First-principles data

[r²SCAN] β-silicon nitride, S_N defect, N site with Si coordination number 3 and average bond distance 1.73 Å, supercell moment 0 μB for charge +1, 1 μB for charge 0 (remark: one charge is never the lowest (negative U); one vibration describes it poorly; such values missed their lab check): Huang–Rhys factor on the q = +1 potential energy surface, starting from the q = 0 structure = 55, effective phonon energy at charge +1, +1/0 configuration coordinate = 46 meV, effective phonon energy at charge 0, +1/0 configuration coordinate = 35 meV, luminescence band width at 0 K for capture of a hole by the defect with charge 0 = 0.57 eV
[HSE06 on r2SCAN geometries] amorphous In-Ga-Zn oxide (In:Ga:Zn = 1:2:1), In atom (bonded to 6 O; 3.93 Å from the defect) at interstitial H (charge -1; as H on metal; nearest metals In at 1.8 Å, Ga at 2.2 Å, Ga at 2.7 Å, Zn at 3.1 Å and In at 3.1 Å) (remark: such values missed their lab check, which had only other elements; a learned potential made the glass; usually not the lowest form at this charge): ¹¹⁵In NQCC (C_Q) = 238 MHz
[transition-state theory on rev-vdW-DF2//r2SCAN+rVV10] a-Al₂O₃ with an OH site density of 7.2 sites/nm², reaction O-H* + AlMe3 → O-AlMe2* + CH4 (AlMe3 = trimethylaluminium) at a full inhibitor layer of aniline (bound by aniline + OH* → C6H6N* + H2O; 4.5 per nm²), 1.11 nm² supercell, gas pressure 10 Pa (remark: not checked against measurements; one patch of a glass that a learned potential made; the slab has a lower form; with estimated vibrations): Arrhenius parameter Ea for the rate constant from the adsorbed state at 250 °C = 1.15 eV, log10 of the surface reaction rate constant relative to the adsorbed state, k in s⁻¹, T = 250 °C = 2.0, lg(k_rev/s⁻¹), T = 250 °C = -1.0, log10 of the reactive sticking probability at 250 °C = -15.8
[ωB97X-D3(BJ)] protolytic elimination of H₂ from RhH(CO)₄ + CH₃OH to form Rh(CH₃O)(CO)₄ in the gas phase: r(Rh–O) for the bond formed in the first product = 2.01 angstrom, Mayer's bond order for the new rhodium-oxygen bond in the first-listed product = 0.80, Hirshfeld stockholder charge on the first product's rhodium atom = 0.27 e, d(H–H) of the new bond in the second product = 0.76 angstrom, second-product Mayer bond order for the new H-H bond = 1.00